Computed values

crystal & system & theory & remark & relative enthalpy (energy) w.r.t. the AbbA BccB stacking configuration [meV per unit cell] & interlayer spacing d (between the facing atomic planes) [Å] \\
\hline
parallel GaSe bilayer at 50% of the interlayer displacement from AbbA BccB to AbbA CaaC stacking & under a normal load of 4 GPa, stacking sequence read from the bottom, uppercase = anion & optB86b-vdW & not checked against measurements; sensitive to the choice of valence shells & 49.75 & 2.864 \\